Computed values

* MgHfPtZn in No. 216, (001) in-plane biaxial strain of -1.5%: PBEsol calculated E_gap 0.0 eV
* RuRh2 in No. 71: LDA average DOS within approximately ±0.2 eV of the Fermi level 0.956 states/eV per atom, mean Fermi velocity ⟨vF⟩ 4.956 10⁵ m/s
* Ti2GeSi in No. 38: PBEsol ΔHf -0.4 eV atom⁻¹
* SnHfO3 in No. 160, initial structure: R3m: LDA calculated E_gap 2.6 eV
* SnC in No. 44, with the lattice vectors of GeC: PBEsol lowest optical phonon frequency at Γ (imaginary shown as negative) -53.35 cm^-1
* Hf2VSSe5 in P3m1, on the lattice of Hf2SnSSe5: EV93 average DOS within approximately ±0.2 eV of the Fermi level 0.336 states/eV per atom, spin polarization around the Fermi energy 89.75 %, largest local spin magnetic moment μ_spin 1.513 μB
* BaCaO2 in No. 123: HSE12 calculated E_gap 3.9 eV
* K3Ta2BiO9 in No. 164, (0001) in-plane biaxial strain of +2.25%, no out-of-plane cell relaxation: PBEsol (remark: doubtful: two programs disagree under PBEsol) energy relative to the unstrained structure 15.50 meV per atom
* CuTi2Sb2P in No. 8: r²SCAN mean separation ⟨d⟩ between antimony and its 5 closest neighbors 2.785 angstrom, mean separation ⟨d⟩ between phosphorus and its 5 closest neighbors 2.645 angstrom
* TaNbBi2 in No. 25: PBEsol calculated E_gap 0.0 eV
* Sc2ZrTiIn2 in No. 164: r²SCAN magnetic moment per atom 0.6 μB/atom
* B2NP in No. 115, (110) in-plane biaxial strain of -1.2%: vdW-DF2 energy relative to the unstrained structure 4.392 meV per atom, average in-plane stress (tensile positive) -6.462 GPa
* SnGe2Si2 in No. 160: r2SCAN-L (remark: doubtful: it includes the strain energy of another functional's geometry) ΔHf 0.1 eV atom⁻¹
* Rh3Ge2 in No. 164: PET-MAD-S 1.6 (machine-learned potential) (remark: without LO-TO splitting) highest optical phonon frequency at Γ 262 cm^-1
* Be2CdZnSe4 in No. 156: MACE-MPA-0 (machine-learned potential) isotropic shear modulus μ (Hill approximation) 25.16 GPa, Young's modulus E in the Hill approximation 66.59 GPa, second-order elastic constant C11 94.75 GPa, second-order elastic constant C12 45.36 GPa, second-order elastic constant C13 37.96 GPa, second-order elastic constant C33 138.1 GPa
* Na2Cu2SeTe in No. 187: AM05 (remark: doubtful: it includes the strain energy of another functional's geometry) ΔHf -0.5 eV atom⁻¹
* Al in No. 191: PBEsol+SOC average DOS within approximately ±0.2 eV of the Fermi level 0.438 states/eV per atom, mean Fermi velocity ⟨vF⟩ 13.48 10⁵ m/s
* AgAuCdSiS4 in No. 82: PBEsol (remark: doubtful) mean high-frequency relative permittivity 8.401, isotropically averaged refractive index n(λ → ∞) 2.898
* MnAlGe in No. 107: PBEsol (remark: without LO-TO splitting) highest optical phonon frequency at Γ 402 cm^-1
* PbCd5Te5S in R3: r²SCAN (remark: doubtful) mean high-frequency relative permittivity 7.772, isotropically averaged refractive index n(λ → ∞) 2.788
* CaS2 in No. 140, with the lattice vectors of BaS2: r²SCAN mean nearest-neighbour (NN) spacing 2.518 angstrom, average Ca-site bond length (8 nearest neighbors) 3.264 angstrom
* InGa5Te3Se3 in No. 8, uniaxial strain ε = +1% along [010]: r2SCAN+D3(BJ) longest In bond length in the first coordination shell 2.821 angstrom, mean transverse strain ε_trans -0.315 %
* Cd2Zn3S2Se3 in R3m: PBEsol lowest optical phonon frequency at Γ (imaginary shown as negative) 29.52 cm^-1
* Hg2Zn3SSe4 in No. 160: r2SCAN+SOC (remark: doubtful: the gap is so narrow that the bands may be inverted) hole effective mass (harmonic mean over directions) 0.134 mₑ
* Ti3Ru in No. 71, (001) in-plane biaxial strain of -1%: r²SCAN lowest optical phonon frequency at Γ (imaginary shown as negative) 174.9 cm^-1
* YScAg2 in No. 123: PET-MAD-S 1.6 (machine-learned potential) lowest optical phonon frequency at Γ (imaginary shown as negative) 86.59 cm^-1
* Rh6Cu3SnSi2 in Immm: optPBE-vdW average DOS within approximately ±0.4 eV of the Fermi level 0.503 states/eV per atom, Rh2CuSi–Rh2CuSn mixing energy (Fm-3m endmembers as reference) 7.698 meV per atom
* BaCaO4 in No. 65: r²SCAN mean high-frequency relative permittivity 3.310, isotropically averaged refractive index n(λ → ∞) 1.819
* RuIr3Ga4 in No. 229: r2SCAN+rVV10 average DOS within approximately ±0.4 eV of the Fermi level 0.178 states/eV per atom
* Li3Ag2HgAt6 in P31m: rev-vdW-DF2 average DOS within approximately ±0.4 eV of the Fermi level 0.225 states/eV per atom
* Sc2O2S in No. 15: r²SCAN calculated E_gap 2.8 eV
* BaSrAlTaO6 in No. 216: r²SCAN (remark: doubtful: the cell and its end members may not have kept one structure) Sr2AlTaO6–Ba2AlTaO6 mixing energy (Fm-3m endmembers as reference) 8.272 meV per atom